Simulation summary

compound  system  theory  remark  result
lone Na atom on a substrate-free pristine 1H-WSe2 single layer  adsorption configuration, supercell of 81 atoms excluding the adatom  HSE06+rVV10 on r²SCAN+rVV10 geometries  the spin state depends on the k-mesh  HOMO energy relative to the vacuum level on the atom's side -3.10 eV; E_LUMO vs. vacuum level on the side with the atom -2.83 eV
AlN  substitutional selenium impurity at the nitrogen site, q = -1, defect density 1×10²⁰ cm⁻³, without phonon-carrier scattering, orientational average  r²SCAN + T-matrix and Boltzmann transport  this method missed its lab check on dopants that give free carriers; the defect's scattering is probably a little low  lattice thermal conductivity (T = 300 K, boundary mean free path Λb = 20 nm) 24.2 W m-1 K-1; lattice thermal conductivity (T = 300 K, boundary mean free path Λb = 100 nm) 43.7 W m-1 K-1; lattice thermal conductivity (T = 300 K, boundary mean free path Λb = 1000 nm) 67.6 W m-1 K-1
gaseous Co(OAc)2⁻  triplet, rearranged, anion of: bis(acetato)cobalt  ωB97X-D3(BJ)  -  minimum Co-O distance 1.925 Å
coherent epitaxial Pd film on Rh(100)  1 ML film  r²SCAN+rVV10  -  WF 5.03 eV; minimum first-layer–substrate Rh distance 2.71 Å; q_Bader per atom (first layer) -0.08 e; magnitude of the Hirshfeld spin moment per top-layer atom 0.00 Bohr magnetons; top-layer d-band centroid relative to the Fermi energy -2.20 eV
the reaction MoOCl3* → MoCl3* + O* on Si-terminated Mo3Si(110)  -  optB88-vdW//rev-vdW-DF2  the same calculation in rev-vdW-DF2 missed its lab check; the barrier may be too low, as DFT didn't follow the whole path  activation barrier relative to the adsorbed reactant 0.64 eV; transition-state level on the energy profile, with the gas-phase reactant as zero -2.54 eV
MgO  substitutional aluminum impurity at the magnesium site, +1 charge state, 1 × 10²⁰ defects per cm³, excluding phonon scattering by free carriers  r²SCAN + T-matrix and Boltzmann transport  this method missed its lab check on dopants that give free carriers  average phonon-defect scattering rate at 2 THz due to the mass difference only 0.0011 ns⁻¹; average phonon-defect scattering rate at 3 THz due to the mass difference only 0.0062 ns⁻¹; average phonon-defect scattering rate at 4 THz due to the mass difference only 0.022 ns⁻¹; average phonon-defect scattering rate at 6 THz due to the mass difference only 0.18 ns⁻¹; average phonon-defect scattering rate at 8 THz due to the mass difference only 2.1 ns⁻¹; average phonon-defect scattering rate at 12 THz due to the mass difference only 1.2 ns⁻¹
reaction Al(CH3CH(CH2)CH3)3(g) + RuO4(g) → RuAl(s) + 3/2 CH3CH(CH3)CH3(g) + 3/2 CH3C(CH2)CH3(g) + 2 O2(g)  -  optB88-vdW//rev-vdW-DF2  this method missed its lab check, putting depositions too far uphill  reaction energy (electronic) 2.33 eV; thermodynamic driving force as ΔG of reaction at 200 °C, each gas at 1 bar 0.06 eV; thermodynamic driving force as ΔG of reaction at 300 °C, each gas at 1 bar -0.39 eV; thermodynamic driving force as ΔG of reaction at 400 °C, each gas at 1 bar -0.84 eV
amorphous In-Zn-O with In:Zn = 1:3  O atom (neighbours Zn at 2.04 Å (which has 4 O), Zn at 2.04 Å (5 O), In at 2.14 Å (6 O), In at 2.16 Å (6 O)), pristine structure from quench run 3, 1 eV line broadening, absolute energy scale set by the measured peak of ZnO  LAK with a full core hole on r²SCAN geometries  such values missed their lab check; a learned potential made the glass  photon energy at which the O K-edge absorption cross section first reaches 0.25 Mb 531.98 eV; E_centroid (O K-edge XAS, 528–548 eV) 538.35 eV; energy of the absorption maximum in the single-peaked O K-edge spectrum 535.0 eV
TiN(001)/a-Al2O3/TiN(001) (+5.2 O/nm²)  O atom (bonded to 4 Al at 1.82 to 2.14 Å; 4.6 Å from the defect's centre; 4.0 Å into the amorphous Al2O3 from the electrode's outer plane) at an O vacancy (1.9 Å into the amorphous Al2O3 from the electrode's outer plane) in a stack  LAK ΔSCF on r²SCAN geometries  atoms' shifts narrowly missed their lab check; one small model of the interface; the stack has a lower, rebuilt form; the oxide's binding energies are probably too high  O 1s core-electron binding energy (CEBE) from the Fermi level, with one-line calibration to experiment 531.63 eV
Ti in place of one Ir atom in the top plane of the stepped Ir(211) surface  -  rev-vdW-DF2  this method missed its lab check on pure metals  ΔE_sub (Ti from Ti(s), Ir to Ir(s)) -2.52 eV; segregation energy ΔE_seg referenced to a like site 4.6 Å beneath the surface (negative values favour this site) -0.01 eV
the reaction HI* + O* → OH* + I* on Si-terminated TaSi2(10-12)  -  rev-vdW-DF2  this method missed its lab check; the surface itself rearranges  barrier height from the separately adsorbed reactants 0.04 eV
C-type Y2O3  substitutional silicon impurity at the yttrium site, minimum-energy configuration at every charge state  DD-r²SCAN  the supercell may bias an open shell's anisotropy; not checked against measurements  lowest principal elastic dipole moment at charge +2 and EF = Ev (positive sign: defect expands the lattice) -13.3 eV; intermediate principal value of the force dipole tensor (elastic dipole, positive for dilation of the crystal) in the +2 charge state, EF at the valence band top -9.2 eV; P_max(q = +2, EF = E_VBM), largest eigenvalue of the elastic dipole tensor (positive = expansion) -6.7 eV
clean (110) surface of tungsten  WCl5 adsorbed on a full inhibitor layer of butanethiol (bound by BuSH → C4H9* + S* + ½ H2; 2.7 per nm²), surface cell area 1.48 nm², p = 10 Pa  transition-state theory on r²SCAN+rVV10  not checked against measurements; it binds more strongly between the inhibitors; the adsorbed precursor is ionized, so this holds only at about one per cell; with estimated vibrations  log10(equilibrium coverage) of the molecularly adsorbed species at 400 °C, as a fraction of sites and with reactions neglected -2.5
SiH4(a) → SiH3(a) + H(a) on the Mo(110) surface with a preadsorbed chlorine density of 5.3 atoms/nm²  cell cross-section 1.12 nm^2  rev-vdW-DF2  this method missed its lab check on clean surfaces' barriers; the layer rearranges into a higher form than its reference, and a lower one may exist; it may split as it lands  activation barrier relative to the adsorbed reactant 0.04 eV
ZnO  complex formed by a zinc vacancy and a substitutional nitrogen impurity at the oxygen site, charge +1, spin 1, about C1 symmetry, nucleus: O with 4 Zn at 1.93 to 1.99 Å, 3.38 Å from the atom with the most spin  HSE06  -  PAW-sphere p spin population of the atom 0.011 electrons
amorphous multicomponent oxide with In, Ga and Zn cations in a mole ratio of 3:1:2  O atom (bonded to 1 In and 2 Zn; 3.45 Å from the defect) at an O vacancy (charge +2; the missing O was bonded to 1 In, 1 Ga and 2 Zn; nearest metals Ga at 1.9 Å, In at 2.4 Å, Zn at 2.4 Å, Zn at 2.9 Å and Zn at 3.0 Å)  r2SCAN  such values missed their lab check; a learned potential made the glass; includes a lasting rearrangement of the glass  ¹⁷O NMR quadrupolar coupling parameter C_Q 4.33 MHz; quadrupolar asymmetry parameter ηQ 0.24